compound	space group	theory	direct optical absorption onset E_onset at 1 μm⁻¹ [eV]	computed absorption onset energy minus bandgap [eV]	direct optical absorption onset E_onset at 10 μm⁻¹ [eV]	direct-transition absorption coefficient α(589 nm) [per μm]	limiting efficiency of a 0.5-micrometre-thick solar cell based on the direct absorption spectrum [%]
tetragonal ordered CaSe0.75S0.25	P4/mmm, No. 123	r²SCAN+rVV10 shifted to the HSE06 gap	3.93	0.92	4.07	0.00	0.4
triclinic C14H24AuKN2O6S2	P-1, No. 2	r²SCAN+rVV10 shifted to the HSE06 gap	4.87	0.10	5.74	0.00	0.0
C10H10Br6N2O2U	P-1	r²SCAN+rVV10 shifted to the HSE06 gap	3.83	0.18	3.88	0.00	0.3
monoclinic Cs2SiTeSeS	C2/m, No. 12	r²SCAN+rVV10 shifted to the HSE06 gap	3.32	0.31	3.91	0.00	2.1
rhombohedral MgSnO3 (magnesium metastannate)	R3c, No. 161	r²SCAN shifted to the HSE06 gap	4.29	0.15	4.98	0.00	0.0
monoclinic La2ScVO6	P2_1/c, No. 14	r²SCAN+U shifted to the HSE06 gap	3.13	0.25	4.59	0.00	1.9
monoclinic C3H5ClN2O	P2_1/c, No. 14	r²SCAN+rVV10 shifted to the HSE06 gap	5.89	0.22	5.98	0.00	0.0
triclinic C6H6BIO2	P-1, No. 2	r²SCAN+rVV10 shifted to the HSE06 gap	4.40	0.13	4.53	0.00	0.0